DFT results

Within optB88-vdW//rev-vdW-DF2, the C54-TiSi2(111) surface step SiH3CH3(a) → SiH2CH3(a) + H(a) (Si-terminated, 10.3 CH3/nm² preadsorbed) (simulation cell of 1.36 nm² in the surface plane) (remark: the same calculation in rev-vdW-DF2 missed its lab check on clean surfaces' barriers; the surface itself rearranges; the layer rearranges into a lower form than its reference; the layer has a lower arrangement that the search missed; the barrier may be too high, as the path starts above the reactants' lowest state; counts from the reactant's rearranged layer; may include a further rebuilding of the surface) is found to have an activation barrier from the adsorbed reactant of 2.44 eV.